According to r2SCAN on r2SCAN+rVV10 geometries, a surface Si atom (bonded to 4 Ni and Si, and to Cl of the adsorbate; 0.1 Å above the adsorbate-free surface's top heavy atom) beside reacted SiHCl3 (split into Cl2HSi (on Ni and Si) and Cl (on Si)) on pristine (010) facet of Pnma NiSi (smallest lattice constant b) (adsorbed at an areal density of 0.89/nm²) (remark: the thin slab distorts; the surface is metastable, as it has a lower form; other products may be lower) has a ground-state Bader charge of Si of 0.85 e and a Bader charge on Si in the core-hole state, including the charge of the hole of 0.07 e.

At the r2SCAN on r2SCAN+rVV10 geometries level, a surface Si atom (bonded to 3 O, and to C of the adsorbate; 1.3 Å below the adsorbate-free surface's top heavy atom) beside reacted CO (inserted into a surface Si-O bond) on dehydrated amorphous SiO2 with strained, exposed Si sites and 1.4 free OH/nm² (adsorbed at an areal density of 0.69/nm²) (remark: one small patch, and a learned potential made the glass; the surface is metastable, as it has a lower form; other products may be lower) shows a ground-state Bader charge of Si of 3.10 e and a Bader charge on Si in the core-hole state, including the charge of the hole of 2.92 e.

At the r2SCAN on r2SCAN+rVV10 geometries level, a surface Si atom (bonded to 3 Si, and to I of the adsorbate; 0.4 Å below the adsorbate-free surface's top heavy atom; one of 2 alike) beside intact adsorbed HfI4 on clean Si(100)-p(2×2) surface with asymmetric dimers (adsorbed at an areal density of 0.85/nm²) shows a ground-state Bader charge of Si of 0.09 e, a Bader charge on Si in the core-hole state, including the charge of the hole of -0.96 e and a range of initial-state Si 2p3/2 core-level shifts among like atoms (max − min) of 0.11 eV.

According to r²SCAN, molybdenum on the silicon site in 4H-silicon carbide (4H polytype, charge +2, on the Si site with 4 C at 1.89 to 1.90 Å, atom: Si with 4 C at 1.87 to 1.94 Å, 3.1 Å from the defect) has a ground-state Bader charge of Si of 2.73 e and a shift in the QTAIM atomic charge of Si from its value in the defect-free crystal of -0.01 e.

At the r²SCAN level, interstitial silicon in beta-silicon nitride (charge -2, atom: Si with 2 N at 2.21 to 2.54 Å and 4 Si at 2.37 to 2.61 Å, part of the defect) shows a ground-state Bader charge of Si of -0.62 e and a shift in the QTAIM atomic charge of Si from its value in the defect-free crystal of -3.70 e.

According to r2SCAN on r2SCAN+rVV10 geometries, a surface Si atom (bonded to 3 Co and 3 Si, and to F of the adsorbate; 0.1 Å below the adsorbate-free surface's top heavy atom; one of 2 alike) beside reacted SF4 (split into FS (on Co and Si) and 3 × F (on Si)) on clean Si-Co-Si trilayer-terminated CoSi2(111) (adsorbed at an areal density of 0.91/nm²) (remark: other products may be lower) has a ground-state Bader charge of Si of 1.16 e, a Bader charge on Si in the core-hole state, including the charge of the hole of 0.38 e and a range of initial-state Si 2p3/2 core-level shifts among like atoms (max − min) of 0.06 eV.

According to r2SCAN on r2SCAN+rVV10 geometries, a Si atom (in ClH2Si; bonded to 2 H and Cl, and to Ge of the surface) of reacted SiH2Cl2 (split into ClH2Si (on Ge) and Cl (on Ge)) on clean Ge(100)-p(2×2) surface with asymmetric dimers (adsorbed at an areal density of 0.78/nm²) (remark: other products may be lower) has a ground-state Bader charge of Si of 2.11 e, a Bader charge on Si in the core-hole state, including the charge of the hole of 1.25 e and a gain in QTAIM electron population of the adsorbate due to the core hole (exaggerates the charge transfer) of 0.74.

At the r²SCAN level, an oxygen vacancy in zircon-type hafnium silicate (net charge 0 e) (remark: the vacancy's electrons may be shared out unevenly) shows an atoms-in-molecules (AIM) charge of one silicon atom 1.4 Å from the defect's center of 1.89 e, an atoms-in-molecules (AIM) charge of one hafnium atom 2.1 Å from the defect's center of 2.64 e, an atoms-in-molecules (AIM) charge of one hafnium atom 2.3 Å from the defect's center of 2.66 e, an average Bader charge of 2 O atoms 2.4 Å from the defect center of -1.49 e, an average Bader charge of 2 O atoms 2.7 Å from the defect center of -1.47 e and an average Bader charge of 4 O atoms 2.8 Å from the defect center of -1.49 e.